Simulation summary

When the loss of one Cl atom from adsorbed BHCl to the Co(0001) surface, leaving BH* and Cl* is calculated with rev-vdW-DF2 (remark: this method missed its lab check), the forward barrier Ea,fwd, referenced to the adsorbed reactant is 0.45 eV.

We ran harmonic transition-state theory on RPBE//rev-vdW-DF2 on the reaction RuO(OH)* + H* → RuO* + H2O* on the Ru(0001) surface (remark: the saddle is only one stage's, and another may be higher; DFT didn't follow the whole path; the saddle is mainly another motion than the bond's breaking) and found that its log10 of the forward rate constant in s⁻¹ at 200 °C, per site at unit coverages is 1.6, its log10 of the forward rate constant in s⁻¹ at 300 °C, per site at unit coverages is 3.8, its log10 of the forward rate constant in s⁻¹ at 400 °C, per site at unit coverages is 5.3 and its log10 of the reverse rate coefficient in s⁻¹ per surface site at 300 °C, for unit coverages of the reacting species is 6.4.